First-principles data

We ran r2SCAN on r2SCAN+rVV10 geometries on a surface N atom (bonded to 2 Si, and to C of the adsorbate; 0.3 Å below the adsorbate-free surface's top heavy atom) beside reacted CHF3 (split into CHF (on N) and 2 × F (on Si)) on bare β-Si3N4 (0001) surface (coverage 0.67 × 10¹⁴ cm⁻²) (remark: the surface is metastable, as it has a lower form; other products may be lower; less sure, as electrons probably drifted into a level that the hole pulls down) and found that its Bader charge of N with the core hole (hole charge included) is -1.43 e.

When a defect pair of substitutional Li on the Al site and substitutional Si on the Al site in AlN (aluminium nitride) (q = -1) is calculated with r2SCAN, the Q_N (Bader, single atom at r = 1.1 Å from the defect centre) is -2.34 e, the mean Bader charge per atom for 2 N atoms lying 2.4 Å from the defect center is -2.38 e, the Q_N (Bader, single atom at r = 2.5 Å from the defect centre) is -2.35 e, the Q_N (Bader, single atom at r = 2.6 Å from the defect centre) is -2.35 e, the mean Bader charge per atom for 2 Al atoms lying 2.6 Å from the defect center is 2.40 e and the Q_Al (Bader, single atom at r = 2.7 Å from the defect centre) is 2.40 e.

When an N atom (bonded to 2 C and Si, and to Ir of the surface) of intact adsorbed SiH3(NMe2) on Ir(111)-(2×2) with 0.25 ML of O in fcc sites (coverage 0.98 × 10¹⁴ cm⁻²) is calculated with r2SCAN on r2SCAN+rVV10 geometries (remark: at best metastable, as a reacted form is lower), the ground-state Bader charge of N is -1.37 e, the Bader charge of N with the core hole (hole charge included) is -1.26 e and the change in adsorbate Bader electron population from the ground state to the core-hole state (overestimates electron transfer) is 0.44.

When an N atom (bonded to 2 C and Ga; accepting an H bond from O) of intact adsorbed Ga(NMe2)3 on amorphous InGaZnO4 with 6.9 OH per nm² (coverage 0.86 per nm²) is calculated with r2SCAN on r2SCAN+rVV10 geometries (remark: one small patch, and a learned potential made the glass; the surface is metastable, as it has a lower form; a bond of the surface opens), the ground-state Bader charge of N is -1.24 e, the Bader charge of N with the core hole (hole charge included) is -1.18 e and the change in adsorbate Bader electron population from the ground state to the core-hole state (overestimates electron transfer) is 0.21.